Computed values

| compound | functional | remark | forward activation barrier from the adsorbed reactant [eV] |
|---|---|---|---|
| Mo–ring bond cleavage in adsorbed Mo(cyclo[CCHCHCHCHCH]) on Mo(110), giving Mo* and cyclo[CCHCHCHCHCH]* | rev-vdW-DF2 | this method missed its lab check | 0.58 |
| dissociation of adsorbed BHOC(CH₃)(CHC(CH₃)(O)) into adsorbed BOC(CH₃)(CHC(CH₃)(O)) and an adsorbed H atom on the (0001) surface of Ru | r²SCAN+rVV10//rev-vdW-DF2 | the same calculation in rev-vdW-DF2 missed its lab check | 0.32 |